Within r2SCAN+rVV10, vacancy-compensated Y-doped ZrO2 (monoclinic, P21/c) with 12.5% Y on cation sites and 3.12% vacancies on O sites (+2% biaxial strain relative to the polar phase's (001) plane, lowest-energy orientation for this phase, one Zr28Y4O62 SQS cell) is found to have a mean Born dynamical charge of Y of 3.94 e, a mean Born dynamical charge of Zr of 5.22 e and a mean Born dynamical charge of O of -2.61 e. dicobalt hexacarbonyl tert-butylacetylene adsorbed on Si(111), with one CH3 on each top Si atom (coverage 0.87 per nm², intact) was studied in rev-vdW-DF2//r2SCAN+rVV10 (remark: not checked against measurements), where its adsorption energy (negative if bound) equals -0.65 eV. Within r2SCAN+rVV10, the band of the bend of CH bonded to two C and Hf (the 4th highest in wavenumber of 5 such; 2 modes per cell) at the reacting site after the step N-H* + HfCp(NMe2)3 → N-Hf(C5H5)(NMe2)2* + HNMe2 on β-Si3N4(0001) (NH2: 6.0 nm⁻², NH: 6.0 nm⁻²) (computational cell 1.5 nm² in area) (remark: not checked against measurements; the product may have lower forms) is found to have an infrared intensity I⊥ (per cell, field perpendicular to the surface plane) of 4.2 km/mol. an O vacancy holding one H in amorphous InGaZnO4 (Fermi level at the conduction band minimum, against ½O2 and ½H2) was studied in HSE06 (relaxed in HSE06) (remark: a learned potential made the glass; not checked against measurements; some of its traps are shallow in r2SCAN, and may ionise in a larger cell), where its std. dev. of formation energy over sites, q = -1 equals 0.45 eV. ring-C5 adsorbed on Mo(321) (ring-C5: a ring of bare carbon atoms) was studied in r2SCAN+rVV10//rev-vdW-DF2 (remark: the same calculation in rev-vdW-DF2 missed its lab check), where its energy of formation from CH4(g) and H2(g) equals 8.01 eV. Within RPBE at r2SCAN's lattice, a defect pair of a H interstitial defect and a Hf-site vacancy in m-hafnia (charge -1, at a 3-fold site of O, C1 symmetry, local vibrational mode: the highest of 3, mainly a stretch of O-H) (remark: the structure may be metastable in r2SCAN; the structure changed as it relaxed) is found to have a harmonic vibrational wavenumber of 3545 cm^-1. bare, step-free CrB-type HfAl(010) surface with Hf as the terminating layer ((Al) subsurface layer 1.00 Å below the top layer as cut, p(1×1) cell) was studied in r²SCAN (remark: not checked against measurements), where its electron interband reflection coefficient equals 0.10. Within HSE, an As interstitial defect in zinc blende gallium(III) phosphide (in the lowest-energy configuration along its migration path) (remark: a rival form or path lies close; not checked against measurements) is found to have a relaxation volume (charge state -1, electron reservoir at the VBM) of 27.0 Å³ and a relaxation volume in charge state -1 with the Fermi level at the conduction band minimum of 30.2 Å³. an O vacancy in a stack of monoclinic HfO2(001) between TiN(111) electrodes (4.7 Å from the electrode's outer plane at interface 2, in the monoclinic HfO2, at a site bonded to 3 Hf, 6.3×10¹³ per cm²) was studied in r²SCAN (remark: one site in one model), where its defect charge state q at the Fermi level of the electrode equals 0.00 e, its Bader charge transfer from defect to electrode, in electrons gained by the electrode equals -0.04 and its shortest distance between Hf atoms across the vacancy equals 3.36 Å. Sn incorporated on the Ga sublattice in zinc blende gallium antimonide (1×10²⁰ cm⁻³ of defects in the +1 charge state, neglecting phonon-carrier scattering) was studied in PBEsol (partly with r2SCAN force constants) + T-matrix and Boltzmann transport (remark: the same calculation in r2SCAN missed its lab check on dopants that give free carriers; the host's gap nearly or wholly closes in this functional), where its mode-averaged phonon scattering rate at 0.5 THz due solely to defect-induced mass disorder equals 0.012 ns⁻¹, its mode-averaged phonon scattering rate at 1 THz due solely to defect-induced mass disorder equals 0.45 ns⁻¹, its mode-averaged phonon scattering rate at 1.5 THz due solely to defect-induced mass disorder equals 9.0 ns⁻¹, its mode-averaged phonon scattering rate at 2 THz due solely to defect-induced mass disorder equals 5.6 ns⁻¹ and its mode-averaged phonon scattering rate at 3 THz due solely to defect-induced mass disorder equals 1.2 ns⁻¹. Within HSE06 ΔSCF on r2SCAN geometries, Be incorporated on the In sublattice in cubic indium(III) oxide (charge -1, on the In site with 6 O at 2.13 to 2.23 Å, atom: O with 1 Be at 1.62 Å and 3 In at 2.22 to 2.31 Å, 1.6 Å from the defect) (remark: such values missed their lab check) is found to have an O 1s BE shift vs. pristine crystal of -0.28 eV. Within PBEsol on r2SCAN geometries, the model's 66 O atoms bonded to two Si in the amorphous SiO2 in a stack of amorphous SiO2 film with Ru(0001) top and bottom electrodes and 1.1 × 10¹⁴ cm⁻² of extra oxygen (remark: atoms' shifts narrowly missed their lab check; one small model of the interface; the shift's zero is unsure by a few tenths of an eV) is found to have a mean O 1s initial-state CLS with respect to the average line position 3–5.5 Å from the metal in a-SiO2 of -0.09 eV, a minimum initial-state O 1s core-level shift relative to the mean line in amorphous SiO2 3 to 5.5 Å from the metal of -0.68 eV and a max. initial-state O 1s BE shift vs. the mean BE in a-SiO2, 3–5.5 Å from the metal of 0.48 eV. Within ωB97M-V//ωB97X-D3(BJ), the gas-phase bond fission of PdBr2 yielding PdBr + Br (remark: not checked against measurements) is found to have a bond dissociation energy at 0 K of 1.57 eV. SiMe2(NMe2)2 adsorbed on bare RuAl(110) (adsorbed as the whole molecule, 1.00 per square nanometre) was studied in r2SCAN+rVV10, where its shortest adsorbate–surface N–Ru distance equals 2.35 Å, its largest Δr(Si–N) upon adsorption equals 0.083 Å, its largest Δr(C–N) upon adsorption equals 0.044 Å and its largest Δr(Si–C) upon adsorption equals 0.012 Å. Within transition-state theory on HSE06-D3(BJ)//r2SCAN+rVV10, the reaction C3H9OSi* + H* → C3H10OSi at a full inhibitor layer of (dimethylamino)trimethylsilane (bound by SiMe3(NMe2) + H* → SiC3H9* + C2H7N; 2.7 per nm²) on amorphous Al2O3 with 7.2 OH per nm² (1.11 nm² cell) (remark: r2SCAN+rVV10 missed its lab check on layers' densities and losses; one patch of a glass that a learned potential made; the slab has a lower form) is found to have a log10 of the net turnover frequency in s⁻¹ at 150 °C, neglecting competing reactions of 0.3, a log10 of the net turnover frequency in s⁻¹ at 250 °C, neglecting competing reactions of 3.9, a log10 of the net turnover frequency in s⁻¹ at 350 °C, neglecting competing reactions of 6.3 and a log10 of the net turnover frequency in s⁻¹ at 450 °C, neglecting competing reactions of 8.0. Within r²SCAN, nitrogen substituting for oxygen in amorphous indium gallium zinc oxide (In:Ga:Zn = 10:1:1) (O site originally coordinated by Ga (1.87 Å) and two In (2.19, 2.31 Å), EF at the CBM, referenced to ½N2 and ½O2) (remark: a learned potential made the glass; not checked against measurements, and a related check on crystals missed; a single hole may be bound too weakly; one site in one model) is found to have a formation energy in charge state 0 of 4.40 eV. Within HSE06 on r2SCAN geometries, an H atom (neighbours Ga at 1.66 Å (which has 3 O), In at 1.96 Å (5 O); nearest O at 2.71 and 2.72 Å) at an O vacancy holding one H (charge 0; as H on metal; the missing O was bonded to 2 In and 2 Ga; nearest metals Ga at 2.0 Å, In at 2.3 Å, Ga at 2.4 Å, In at 2.4 Å and Ga at 3.4 Å) in amorphous In-Ga-O with In:Ga = 3:1 (remark: a learned potential made the glass; it may ionize in a larger cell; this form is never the stable one in HSE06) is found to have a s contribution to the local spin moment in the PAW sphere of 0.000 electrons. antipolar orthorhombic (Pbca) Hf0.5Zr0.5O2 with La on 3.12% of the cation sites, Y on 3.12% of the cation sites and compensating vacancies on 1.56% of the O sites (stress-free, one quasi-random Hf15Zr15LaYO63 cell) was studied in LDA (remark: not checked against measurements), where its pseudocubic lattice parameter, shortest axis equals 4.984 Å, its intermediate pseudocubic lattice parameter equals 5.049 Å and its long-axis lattice parameter of the pseudocubic cell equals 5.212 Å. polar orthorhombic (Pca21) HfO2 with Ca on 3.12% of the cation sites and compensating vacancies on 1.56% of the O sites ((001) layer, +2% biaxial strain, one quasi-random Hf31CaO63 structure, lowest polarization-inversion path found with no constraint on the path, 32 formula units) was studied in HSE06 on r2SCAN+rVV10 geometries, where its calculated band gap (at the transition state) equals 5.38 eV. The band of the O-H stretch of OH bonded to Si (2 modes per cell) at the reacting site before the step O-H* + SiHCl3 → O-SiHCl2* + HCl on a-SiO2 (4.1 OH/nm²) (computational cell 1.5 nm² in area) was studied in r2SCAN+rVV10 (remark: not checked against measurements; one small patch, and a learned potential made the glass), where its infrared intensity I⊥ (per cell, field perpendicular to the surface plane) equals 65 km/mol. Within PBEsol ΔSCF on r2SCAN+rVV10 geometries, a Ru atom (in C8H10O2Ru; bonded to 6 C, and to 2 Ru of the surface) of the adsorbed product of the step Ru(dmbd)(CO)3 → Ru(dmbd)(CO)2* + CO* (dmbd = 2,3-dimethylbutadiene) on (2×2)-O/Ru(0001) (0.25 ML, hcp hollow) (adsorbed at an areal density of 0.99/nm²) (remark: not checked against measurements; the product may have lower forms; less sure for a transition metal in a compound) is found to have a core-level Ru 3d5/2 binding-energy shift (relative to Ru bonded to 7 C in gaseous Ru(dmbd)(CO)3, after adding the adsorbate-free surface's work function) of -1.92 eV. V_OH defect (one H inside an O vacancy) in a-In-Ga-Zn-O with In:Ga:Zn = 3:1:1 was studied in r²SCAN (remark: a learned potential made the glass; not checked against measurements; in r2SCAN it would probably ionise first at some sites), where its standard deviation over sites of the lowest single-hop barrier, charge +1, from H on metal to a hydroxyl equals 0.36 eV and its standard deviation of the minimum single-jump activation energy across sites (H hopping among metals, charge +1) equals 0.63 eV. An O atom (neighbours Zn at 1.98 Å (which has 4 O), Zn at 1.98 Å (5 O), Ga at 2.13 Å (5 O), In at 2.24 Å (5 O); 3.35 Å from the defect) at an O vacancy (charge +1; the missing O was bonded to 1 In, 1 Ga and 1 Zn; nearest metals Ga at 1.7 Å, In at 2.0 Å, Zn at 2.5 Å, Ga at 3.2 Å and Ga at 3.5 Å) in amorphous indium gallium zinc oxide with an atomic ratio of In:Ga:Zn = 1:4:1 was studied in LAK on r2SCAN geometries (remark: a learned potential made the glass; this form is never the stable one in HSE06), where its s contribution to the local spin moment in the PAW sphere equals 0.005 electrons and its p-orbital spin population in the atom's PAW sphere equals 0.064 electrons. A substitutional Nb atom in α-cobalt was studied in RPBE (remark: this method missed its lab check), where its relaxation volume equals 6.0 Å³, its biaxial strain coefficient of the formation energy, (001) plane, tensile strain positive equals -107 meV/% and its dE_f/dε (uniaxial stress ∥ [100], tensile ε > 0) equals -30 meV/%. An In atom (bonded to 6 O; 3.65 Å from the defect) at interstitial H (charge -1; as H on metal; nearest metals Ga at 1.6 Å, Ga at 2.0 Å, Zn at 2.6 Å, Zn at 3.1 Å and In at 3.3 Å) in amorphous In-Ga-Zn oxide (In:Ga:Zn = 2:1:3) was studied in r²SCAN (remark: not checked against measurements; a learned potential made the glass; usually not the lowest form at this charge; without the cell's charged background, about 0.2 eV higher per unit of positive charge; with the core hole its sign may differ), where its In 1s XPS binding energy shift (initial-state approximation) referenced to the mean of all In sites in the defect-free film equals 0.21 eV and its initial-state ΔBE(In 1s) vs. the same atom without the defect equals -0.07 eV. Within r2SCAN on r2SCAN+rVV10 geometries, a Ga atom (bonded to 3 C) of gaseous triisopropylgallium (Ga(iPr)3) (isolated molecular species) is found to have a Bader atomic charge q(Ga) in the electronic ground state of 1.19 e and a Bader charge on Ga in the core-hole state, including the charge of the hole of 1.41 e. Within GGA-PBEsol, adsorbed atomic F on the (111) surface of copper (space group Fm-3m) (F adsorbed mid-terrace on unreconstructed vicinal (332), coordinated to 1 terrace Cu, close-packed B-type steps (triangular microfacet), terrace width 11.7 Å, one F per 7.6 Å of step) is found to have a vertical distance above the unrelaxed terrace plane of 1.84 Å and a minimum F-Cu distance of 1.84 Å. Within B2GP-PLYP-D3(BJ)//ωB97X-D3(BJ), gaseous ZnEt(OiPr) (name: ethyl(isopropoxo)zinc) (remark: not checked against measurements; the ion is at best metastable) is found to have an adiabatic electron affinity of -0.14 eV and a VDE of the anion of 0.77 eV. The reaction Hf(OtBu)4 → Hf(OtBu)3* + OtBu* (Hf(OtBu)4 = tetrakis(tert-butoxo)hafnium) on OH-terminated a-WO3 (4.1 OH/nm²) as a model for tungsten native oxide (1.46 nm² of surface per supercell) was studied in r2SCAN+rVV10 (remark: not checked against measurements; one patch of a glass that a learned potential made), where its energy of the adsorbed products relative to the separated reactants equals -1.61 eV. A Mo atom (bonded to 4 N) of gaseous bis(tert-butylimido)bis(dimethylamido)molybdenum (Mo(NtBu)2(NMe2)2) (isolated molecule) was studied in HSE06 ΔSCF on r2SCAN+rVV10 geometries (remark: its lab check passed, but lacked some of these elements; less sure for a transition metal in a compound), where its core-level Mo 3d5/2 binding-energy shift (relative to Mo bonded to 6 C in gaseous hexacarbonylmolybdenum) equals 0.91 eV. the gas-phase ligand-exchange reaction IrF6 + SiH3N(CH3)2 → Ir(N(CH3)2)F5 + SiH3F was studied in r2SCAN-D4//ωB97X-D3(BJ) (remark: not checked against measurements; strong spin-orbit coupling is left out), where its activation enthalpy ΔH‡ at 298 K (quartet pathway, relative to isolated reactants) equals -11.9 kJ/mol. an unsupported (-101) nanosheet comprising 8 cationic layers of m-ZrO2 (P21/c) (2 O replaced by 2 F apiece on each surface per 35 Å² cell) was studied in r2SCAN on r2SCAN+rVV10 geometries (remark: not checked against measurements), where its surface energy σ (mean of both faces, relative to the crystal and free HF and H2O at 0 K) equals -0.57 J/m², its energy with respect to the bulk monoclinic (P21/c) phase and isolated HF and H2O molecules at 0 K equals -156.7 meV per cation, its reaction energy relative to the bare film per O replaced by 2 F, consuming HF and releasing H2O (negative if favorable) equals -2.245 eV and its absolute vacuum-level difference between the two surfaces equals 0.00 eV.